Calculated properties

the gas-phase reaction Ru(CO)$_{2}$(N$_{2}$)⁻ → Ru(CO)$_{2}$⁻ + N$_{2}$ was studied in ωB97M-V//ωB97X-D3(BJ) (remark: not checked against measurements), where its dissociation energy at 0 K equals 0.87 eV.

Within ωB97M-V//ωB97X-D3(BJ), the gas-phase dissociation PCl2(NHtBu)⁺ → PCl2 + NHtBu⁺ (rearranged) (remark: not checked against measurements; the ion is at best metastable) is found to have a dissociation energy at 0 K of -0.35 eV.

Within ωB97M-V//ωB97X-D3(BJ), the gas-phase reaction FeBr(CO)$_{3}$⁻ → FeBr(CO)$_{2}$⁻ + CO (remark: not checked against measurements; the double hybrid and the other functionals disagree; spin-contaminated) is found to have a dissociation energy at 0 K of 1.21 eV.

the breakup of the free Ni(CO)$_{2}$(PF$_{3}$)⁻ ion into separated Ni(CO)$_{2}$ and PF$_{3}$⁻ fragments was studied in ωB97M-V//ωB97X-D3(BJ) (remark: not checked against measurements), where its dissociation energy at 0 K equals 2.77 eV.

Within ωB97M-V//ωB97X-D3(BJ), the gas-phase dissociation C2F5CN⁺ (much stretched) → CF2CF2CN⁺ + F (parent molecule: pentafluoropropionitrile) (remark: not checked against measurements; DFT may falsely share the charge between the ion's pieces) is found to have a dissociation energy at 0 K of 2.40 eV.

Within ωB97M-V//ωB97X-D3(BJ), the gas-phase dissociation SnClBr2⁺ → SnClBr⁺ + Br (remark: not checked against measurements) is found to have a dissociation energy at 0 K of 2.63 eV.

Within ωB97M-V//ωB97X-D3(BJ), the gas-phase dissociation In(OMe)2⁻ → In(OMe)⁻ + OCH3 (remark: not checked against measurements) is found to have a dissociation energy at 0 K of 3.54 eV.

the gas-phase dissociation Mo(CO)2(N2)⁺ → Mo(CO)(N2)⁺ + CO was studied in ωB97M-V//ωB97X-D3(BJ) (remark: not checked against measurements; unsure, as CCSD(T) disagrees; a ground state's spin is unsure), where its dissociation energy at 0 K equals 1.02 eV.

the gas-phase dissociation SiF2BrI⁻ → SiF2Br⁻ + I was studied in ωB97M-V//ωB97X-D3(BJ) (remark: not checked against measurements), where its dissociation energy at 0 K equals 1.49 eV.

the dissociation of gaseous YCl$_{3}$(CO)⁺ into YCl$_{2}$(CO) and Cl⁺ was studied in ωB97M-V//ωB97X-D3(BJ) (remark: not checked against measurements), where its dissociation energy at 0 K equals 7.73 eV.

Within ωB97M-V//ωB97X-D3(BJ), the gas-phase dissociation AsHMe2⁺ → AsMe2⁺ + H (remark: not checked against measurements) is found to have a dissociation energy at 0 K of 2.41 eV.

the gas-phase dissociation BBr3(PMe3)⁺ → BBr2(PMe3)⁺ + Br was studied in ωB97M-V//ωB97X-D3(BJ) (remark: not checked against measurements), where its dissociation energy at 0 K equals 0.50 eV.